Simulation summary

Within DFT-PBEsol, SrMgAg2In2 in P-3m1 is found to have a K$_{0}$ of 50 GPa.

TlGaAl3As5 in Imm2 was studied in DFT-r2SCAN, where its reciprocal of the direction-averaged inverse hole effective mass equals 0.172 m_0.

Ca$_{2}$La$_{4}$Hf$_{2}$ON in I4/mmm was studied in TPSS (remark: doubtful: it includes the strain energy of another functional's geometry), where its ΔE$_{f}$ equals -0.6 eV per atom.

CaCdHgF6 in Imm2 was studied in DFT-PBEsol, where its cell volume per atom equals 14 Å³ per atom.